DFT results

We ran r²SCAN+rVV10 on 1,3-dimethylimidazol-2-ylidene adsorbed on amorphous SiO2 with 4.1 OH per nm² (coverage 0.69 per nm², intact) (remark: one small patch, and a learned potential made the glass; the surface is metastable, as it has a lower form; at best metastable, as a reacted form is lower in r2SCAN+rVV10) and found that its Bader charge on the adsorbate (net, positive for electron loss) is 0.11 e and its vacuum level shift upon adsorption is -1.23 eV.